Simulation summary

| Crystal | Symmetry | System | Theory | Remark | Result |
|---|---|---|---|---|---|
| bixbyite scandium sesquioxide | - | nitrogen atom occupying an oxygen lattice site neighboring a magnesium atom occupying a scandium lattice site, charge 0, on the Sc site with 6 O at 2.08 to 2.16 Å, atom: Sc with 1 N at 2.04 Å and 5 O at 2.05 to 2.13 Å, 2.0 Å from the defect | r2SCAN ΔSCF | such values missed their lab check, which had only other elements | ΔE$_B$(Sc 2p) relative to the same site in the perfect lattice -0.94 eV; Sc 2p core-level binding energy shift relative to the average over Sc sites in the perfect crystal -0.97 eV; initial-state component of the scandium 2p XPS chemical shift, referenced to the same crystallographic site in the defect-free host -0.80 eV; final-state contribution to the Sc 2p core-level shift relative to the same site in the perfect crystal -0.14 eV |
| monoclinic hafnium(IV) oxide | No. 14 | tantalum atom occupying a hafnium lattice site neighboring a scandium atom occupying a hafnium lattice site, charge 0, atom: Sc with 7 O at 2.05 to 2.30 Å, part of the defect | r2SCAN ΔSCF | such values missed their lab check, which had only other elements | Sc 2p binding energy minus that of scandium substituting for hafnium in charge state -1 0.31 eV; initial-state term of ΔE$_B$(Sc 2p) (reference: Sc on the Hf site, defect charge -1) 0.33 eV; final-state component of the Sc 2p CLS (vs. Sc_Hf with q = -1) -0.02 eV |
| monoclinic zirconium(IV) oxide | No. 14 | scandium atom occupying a zirconium lattice site neighboring a magnesium atom occupying a zirconium lattice site, charge -1, atom: Sc with 6 O at 2.08 to 2.26 Å, part of the defect | r2SCAN ΔSCF | such values missed their lab check, which had only other elements | Sc 2p binding energy minus that of scandium substituting for zirconium in charge state -1 0.01 eV; initial-state term of ΔE$_B$(Sc 2p) (reference: Sc on the Zr site, defect charge -1) 0.03 eV; final-state component of the Sc 2p CLS (vs. Sc_Zr with q = -1) -0.02 eV |
| aluminium nitride | - | scandium atom occupying an aluminum lattice site neighboring a beryllium atom occupying an aluminum lattice site, charge -1, atom: Sc with 5 N at 2.01 to 2.82 Å, part of the defect | HSE06 ΔSCF on r2SCAN geometries | such values missed their lab check, which had only other elements | Sc 2p binding energy minus that of scandium substituting for aluminum in charge state 0 -0.59 eV |